[DFT (r2SCAN)] AlBN2 [R3m], neutral B-on-Al antisite, 64-atom cell: average outward displacement of the defect's nearest neighbors = -0.189 Å, displacement d_max of the most displaced host atom = 0.191 Å
[DFT (r2SCAN)] ScPdGa5 [#123], neutral vacancy on the Pd sublattice, 28-atom supercell: average outward displacement of the defect's nearest neighbors = -0.193 Å, displacement d_max of the most displaced host atom = 0.193 Å
[DFT (r2SCAN)] Sc3HfCu2 [P4/mmm], neutral Sc vacancy (8-fold site), 24-atom cell: average outward displacement of the defect's nearest neighbors = -0.013 Å, displacement d_max of the most displaced host atom = 0.072 Å
[DFT (r2SCAN)] LaPtInGa2 [#129], neutral antisite Pt on the La sublattice, 30-atom supercell: average outward displacement of the defect's nearest neighbors = -0.009 Å, displacement d_max of the most displaced host atom = 0.161 Å
[DFT (r2SCAN)] Sr3CaAg4 [P4/mmm], neutral Sr vacancy (site 1 of 3), 32-atom cell: average outward displacement of the defect's nearest neighbors = 0.182 Å, displacement d_max of the most displaced host atom = 0.252 Å
[DFT (r2SCAN)] Ca3BPO3 [#194], neutral antisite P on the B sublattice, 48-atom supercell: average outward displacement of the defect's nearest neighbors = 0.052 Å, displacement d_max of the most displaced host atom = 0.136 Å
[DFT (r2SCAN)] PtAgCuAl3 [#25], neutral vacancy on the Al sublattice (site 1 of 3), 24-atom supercell: average outward displacement of the defect's nearest neighbors = -0.019 Å, displacement d_max of the most displaced host atom = 0.051 Å
[DFT (r2SCAN)] Mn2RuZnN [P4/mmm], neutral N vacancy, 40-atom cell: average outward displacement of the defect's nearest neighbors = -0.084 Å, displacement d_max of the most displaced host atom = 0.145 Å
[DFT (r2SCAN)] WMoGe2Si2 [#38], neutral antisite Ge on the Si sublattice (next to 3 Ge, 3 Mo, 2 Si and 2 W), 36-atom supercell: average outward displacement of the defect's nearest neighbors = 0.024 Å, displacement d_max of the most displaced host atom = 0.032 Å
[DFT (r2SCAN)] AgCuHgGeSe4 [#82], neutral vacancy on the Cu sublattice, 32-atom supercell: average outward displacement of the defect's nearest neighbors = -0.103 Å, displacement d_max of the most displaced host atom = 0.200 Å
[DFT (r2SCAN)] La2Zn7Ga [#115], neutral vacancy on the Zn sublattice (site 2 of 5), 30-atom supercell: average outward displacement of the defect's nearest neighbors = -0.073 Å, displacement d_max of the most displaced host atom = 0.208 Å
[DFT (r2SCAN)] Y4SiPTe2 [P2/m], neutral Te vacancy (site 1 of 2), 32-atom cell: average outward displacement of the defect's nearest neighbors = -0.011 Å, displacement d_max of the most displaced host atom = 0.036 Å
[DFT (r2SCAN)] Hg2Sb2O7 [Fd-3m], neutral Sb vacancy, 44-atom cell: average outward displacement of the defect's nearest neighbors = 0.409 Å, displacement d_max of the most displaced host atom = 0.689 Å
[DFT (r2SCAN)] MgAg3ZnGa [P21/m], neutral Ag-on-Zn antisite, 36-atom cell: average outward displacement of the defect's nearest neighbors = 0.027 Å, displacement d_max of the most displaced host atom = 0.086 Å
[DFT (r2SCAN)] YbP [Fm-3m], neutral Yb vacancy, 32-atom cell: average outward displacement of the defect's nearest neighbors = 0.086 Å, displacement d_max of the most displaced host atom = 0.086 Å
[DFT (r2SCAN)] LaLuAl2O6 [#44], neutral antisite Lu on the La sublattice, 40-atom supercell: average outward displacement of the defect's nearest neighbors = -0.045 Å, displacement d_max of the most displaced host atom = 0.175 Å
[DFT (r2SCAN)] Hf2TaNb3C6 [P-3m1], neutral Nb vacancy (site 1 of 2), 36-atom cell: average outward displacement of the defect's nearest neighbors = 0.071 Å, displacement d_max of the most displaced host atom = 0.089 Å
[r2SCAN+rVV10] Mo4S2Se5Te [P3m1], neutral S-on-Se antisite (site 2 of 5), 36-atom cell: average outward displacement of the defect's nearest neighbors = -0.041 Å, displacement d_max of the most displaced host atom = 0.042 Å
[DFT (r2SCAN)] YCo3Cu2 [P6/mmm], neutral Y vacancy, 36-atom cell: average outward displacement of the defect's nearest neighbors = -0.059 Å, displacement d_max of the most displaced host atom = 0.246 Å
[DFT (r2SCAN)] Ti3PtO [#140], neutral vacancy on the O sublattice, 40-atom supercell: average outward displacement of the defect's nearest neighbors = -0.050 Å, displacement d_max of the most displaced host atom = 0.070 Å
[DFT (r2SCAN)] LaScPd2 [#123], neutral antisite La on the Pd sublattice, 32-atom supercell: average outward displacement of the defect's nearest neighbors = 0.067 Å, displacement d_max of the most displaced host atom = 0.221 Å
[DFT (r2SCAN)] Ti8N4O [#115], neutral vacancy on the Ti sublattice (next to 1 N and 2 O), 26-atom supercell: average outward displacement of the defect's nearest neighbors = 0.007 Å, displacement d_max of the most displaced host atom = 0.182 Å
[DFT (r2SCAN)] Rh3Sn7 [Im-3m], neutral Rh-on-Sn antisite (7-fold site), 40-atom cell: average outward displacement of the defect's nearest neighbors = -0.091 Å, displacement d_max of the most displaced host atom = 0.318 Å
[DFT (r2SCAN)] Sc3C2Sb [#194], neutral vacancy on the Sc sublattice (3-fold site), 36-atom supercell: average outward displacement of the defect's nearest neighbors = 0.181 Å, displacement d_max of the most displaced host atom = 0.197 Å
[DFT (r2SCAN)] CoNi3Cu4 [#115], neutral antisite Cu on the Co sublattice, 32-atom supercell: average outward displacement of the defect's nearest neighbors = 0.000 Å, displacement d_max of the most displaced host atom = 0.027 Å
[DFT (PBEsol)] Sr2CuF6 [#64], neutral vacancy on the F sublattice (3-fold site), 36-atom supercell: average outward displacement of the defect's nearest neighbors = 0.008 Å, displacement d_max of the most displaced host atom = 0.275 Å
[DFT (r2SCAN)] ScCr2Pd9 [#123], neutral vacancy on the Pd sublattice (site 3 of 4), 48-atom supercell (remark: not the ground state): average outward displacement of the defect's nearest neighbors = -0.047 Å, displacement d_max of the most displaced host atom = 0.079 Å
[DFT (r2SCAN)] La8Ge5Sb [#82], neutral vacancy on the Ge sublattice (site 2 of 2), 28-atom supercell: average outward displacement of the defect's nearest neighbors = 0.081 Å, displacement d_max of the most displaced host atom = 0.157 Å
[DFT (r2SCAN)] Sr2Pt3AuGe4 [#115], neutral vacancy on the Pt sublattice (4-fold site), 30-atom supercell: average outward displacement of the defect's nearest neighbors = 0.166 Å, displacement d_max of the most displaced host atom = 0.223 Å
[DFT (r2SCAN)] Ni6InSb [#123], neutral antisite Sb on the Ni sublattice (next to 8 Ni and 4 Sb), 32-atom supercell: average outward displacement of the defect's nearest neighbors = 0.063 Å, displacement d_max of the most displaced host atom = 0.199 Å
[DFT (r2SCAN)] La5AgS8 [#82], neutral vacancy on the S sublattice (site 1 of 2), 28-atom supercell: average outward displacement of the defect's nearest neighbors = -0.222 Å, displacement d_max of the most displaced host atom = 1.730 Å
[DFT (r2SCAN)] YPd9In2 [P4/mmm], neutral Y-on-In antisite, 24-atom cell: average outward displacement of the defect's nearest neighbors = 0.033 Å, displacement d_max of the most displaced host atom = 0.084 Å